DFT results

Crystal; Space group; Case; Functional; Specific surface energy [J/m2]
LaYO3; P3m1; (11-20) surface, 3.8 Å film; DFT-PBEsol; 1.0